| formula | symmetry | case | theory | remark | result | observed |
|---|---|---|---|---|---|---|
| ReO3-type WO₃ | - | neutral oxygen-site vacancy, simulation box of 32 atoms | PBE+U | doubtful: the moment doesn't fit the electron count, so bands are partly filled on this k-mesh | calculated largest gap near EF 0.486 eV; calculated E_LUMO − E_HOMO 0.000 eV | WO3 (P21/c): band gap 2.8 eV (n-type) |
| W₃MoSi₈ | No. 10 | substitutional manganese impurity at the tungsten site (site 1 of 2), substitution level 1/6 | DFT (r2SCAN) | doubtful: it includes the strain energy of another functional's geometry | substitution energy E_sub 0.82 eV | - |